solid C19H46N3SbSi3 (SMILES CC(C)(C)[N]1[Sb]2[N](C(C)(C)C)[Si](C)(C)C([Si]1(C)C)[Si](C)(C)[N]2C(C)(C)C), molecular crystal in the P21/c structure, primitive cell of 4 formula units by r2SCAN+rVV10//rev-vdW-DF2 (remark: the same calculation in rev-vdW-DF2 missed its lab check on differences between like compounds) → static sublimation energy without vibrational contributions 142.7 kJ mol⁻¹, estimated sublimation enthalpy ΔH_sub at 298 K (static ΔE_sub − 2RT) 137.8 kJ mol⁻¹
sublimation 1/2 Hf2(acac)2(OiPr)6(s) → HfC14H28O5(g), molecular crystal (hypothetical), prototype: Zr analogue, space group: P-1, f.u. per primitive cell: 1 by rev-vdW-DF2 (remark: this method missed its lab check on differences between like compounds; this functional's sublimation energies depend on the pseudopotentials) → static sublimation energy without vibrational contributions 181.8 kJ mol⁻¹, Δ_subH at 298 K 177.9 kJ mol⁻¹
solid Ru(C9H5F3N3)2(CO)2 (C9H5F3N3 has SMILES FC(F)(F)c1cc(-c2ccccn2)[n-]n1), molecular solid, SG Pbca, 8 f.u./cell by rev-vdW-DF2 (remark: this method missed its lab check on differences between like compounds; this functional's sublimation energies depend on the pseudopotentials) → static sublimation energy without vibrational contributions 170.4 kJ mol⁻¹, estimated sublimation enthalpy ΔH_sub at 298 K (static ΔE_sub − 2RT) 165.4 kJ mol⁻¹, energy required to separate the crystal into isolated molecules frozen at their crystal geometry 179.4 kJ mol⁻¹, negative of the intramolecular strain energy in the crystal -9.0 kJ mol⁻¹
solid Pb(C9H16NS2)2 (C9H16NS2 has SMILES CCN(C(=S)[S-])C1CCCCC1), molecular crystal in the P-1 structure, primitive cell of 2 formula units by r2SCAN-D4//rev-vdW-DF2 (remark: the same calculation in rev-vdW-DF2 missed its lab check on differences between like compounds) → static sublimation energy without vibrational contributions 177.4 kJ mol⁻¹, Δ_subH at 298 K 175.1 kJ mol⁻¹, change in D4 dispersion energy on sublimation (static, gas minus crystal) 106.4 kJ mol⁻¹